Simulation summary

monoclinic (P21/c) Hf0.5Zr0.5O2 with Zn on 6.25% of the cation sites and W on 6.25% of the cation sites, stress-free, one quasi-random Hf14Zr14Zn2W2O64 cell / r2SCAN+rVV10 / average Bader charge of Zn 1.41 e / average Bader charge of Hf 2.72 e / average Bader charge of Zr 2.68 e / average Bader charge of W 3.14 e / average Bader charge of O -1.32 e
sulfur-substituted Zn0.67Mg0.33O in the layered hexagonal structure held planar, with 4.17% of anion sites occupied by S, no applied stress, one SQS realization with cell contents Zn32Mg16O46S2 / r2SCAN+rVV10 / average Bader charge of Zn 1.28 e / average Bader charge of Mg 1.74 e / average Bader charge of O -1.45 e / average Bader charge of S -1.06 e
rock salt ZnO with S on 4.17% of the anion sites, Zn48O46S2 supercell, zero stress / r2SCAN+rVV10 / average Bader charge of Zn 1.32 e / average Bader charge of O -1.33 e / average Bader charge of S -1.03 e